Compound  Space group  Case  Method  Remark  top zone-centre optical mode [cm^-1]
PbSnSSe  Cm  -  MACE-MPA-0 (machine-learned potential)  without LO-TO splitting  233
C11b Cr2Al  I4/mmm, no. 139  -1% axial strain in the [100] direction  HSE  without LO-TO splitting  441